Computed values

Task: estimate the r2SCAN + Landauer transport result for Ti at the Σ11 (113)[1-10] symmetric tilt grain boundary in bcc Mo (substituting for Mo, 3.04 solute atoms per nm²) (remark: this method missed its lab check on pure metals' clean boundaries; may not be converged).
Answer: excess specific resistance relative to the clean boundary -0.041 fΩ m², specific resistance 0.817 fΩ m², average reflection probability R 49.9 % and Landauer conductance per unit area 0.6112 ×10¹⁵ S/m²

Q: What does PBEsol + Landauer transport give for interstitial N at the (113) twin boundary in C54 TiSi2 (1.4 solute atoms per nm², with a the shortest axis and c the longest) (remark: the same calculation in r2SCAN missed its lab check on pure metals' clean boundaries; may not be converged)?
A: The excess specific resistance relative to the clean boundary is 0.2 fΩ m², the specific resistance is 1.86 fΩ m², the average reflection probability R is 52.7 % and the Landauer conductance per unit area is 0.2839 ×10¹⁵ S/m².

Task: estimate the r2SCAN + Landauer transport result for B at the Σ7 (321)[-111] symmetric tilt grain boundary in fcc Ir (interstitial, 3.62 solute atoms per nm²) (remark: this method missed its lab check on pure metals' clean boundaries; may not be converged).
Answer: excess specific resistance relative to the clean boundary -0.124 fΩ m², specific resistance 0.631 fΩ m², average reflection probability R 55.9 % and Landauer conductance per unit area 0.8847 ×10¹⁵ S/m²

Q: What does PBEsol + Landauer transport give for the Ti-decorated (10-12)[1-210] symmetric tilt grain boundary in hcp Ru (substitutional at Ru site, 2.92 solute atoms/nm²) (remark: the same calculation in r2SCAN missed its lab check on pure metals' clean boundaries; may not be converged)?
A: The excess specific resistance relative to the clean boundary is 0.025 fΩ m², the specific resistance is 0.569 fΩ m², the average reflection probability R is 49.6 % and the Landauer conductance per unit area is 0.8720 ×10¹⁵ S/m².